Computed values

| Formula | System | Method | Remark | log10(R_Cu(111)/R_SiO2) for uptake at 150 °C | log10(R_Cu(111)/R_SiO2) for uptake at 250 °C |
|---|---|---|---|---|---|
| bare Cu(111) versus amorphous SiO2 with 4.1 OH per nm² | initial uptake of pentakis(dimethylamido)tantalum after the inhibitor bis(dimethylamino)dimethylsilane (100 Pa; a full layer wherever it stays), precursor at 10 Pa | transition-state theory on rev-vdW-DF2//r2SCAN+rVV10 (no better than guessing on published processes) | this method missed its lab check on sticking probabilities; first steps on ideal surfaces, not a film's selectivity; one patch of a glass that a learned potential made; the slab has a lower form; this approach missed its lab check on selectivity; uptake on Cu(111) may be too high; uptake on SiO2 may be too high | 19.0 | 16.2 |